{"compound": "uranium dodecaboride", "space_group": "Fm-3m", "system": "(3 1 1) slab", "method": "r²SCAN", "E_surf [J/m²]": 3.14}
{"compound": "KAlTi7O16", "space_group": "Pm", "system": "(0 0 1) slab", "method": "r²SCAN", "E_surf [J/m²]": 0.16}